Q: What does r2SCAN give for ZrPdAgIn [F-43m]?
A: The shear modulus is 32 GPa and the Young's modulus is 88 GPa.

Q: What does HSE06 with spin-orbit coupling give for SnIn₂ZnN₄ [I4̄2m]?
A: The computed band gap is 0.80 eV.

Task: estimate the r2SCAN result for TiSe₂O₆ [P2₁/c].
Answer: density 3.94 g/cm³, energy above competing phases -55 meV/atom and cohesive energy 4.61 eV/atom

Task: estimate the r2SCAN result for P-AuBr.
Answer: shear modulus 5 GPa and Young's modulus 14 GPa